Calculated properties

With PET-OMAD-S (machine-learned potential), we obtain for Al6N5Sb (space group R3) a G_VRH of 74.70 GPa, a Young's modulus E in the Hill approximation of 191.1 GPa, an elastic stiffness c11 of 258.2 GPa, an elastic stiffness c12 of 102.0 GPa, an elastic stiffness c13 of 75.78 GPa and an elastic stiffness c33 of 272.5 GPa.
With SevenNet-0 (machine-learned potential), we obtain for Ga6PAs5 (space group C2) (remark: without LO-TO splitting) a top zone-centre optical mode of 319 cm⁻¹.